First-principles data

formula  space group  case  functional  result  measured
rutile tungsten dioxide  -  -  PBEsol  lattice parameter along the a axis 4.965 angstrom; lattice parameter c 2.679 angstrom; crystal density 10.86 g/cm^3; mean nearest-neighbour distance 1.969 angstrom; smallest interatomic separation 1.969 angstrom  WO2 (P21/c): density = 11.05 g/cm³
anti-ThCr2Si2-type Ce2BiO2  -  (1 0 1) slab, 7.7 Å film  PBE  vacuum work function 2.25 eV  -
ScIn2AlN4  P2/m, no. 10  -  MACE-MPA-0 (machine-learned potential)  formation energy from the elements -0.57 eV atom⁻¹  -
InAl3As2Sb2  Pm, no. 6  -  PBEsol  hole conductivity effective mass (directional harmonic mean) 0.167 m_e  -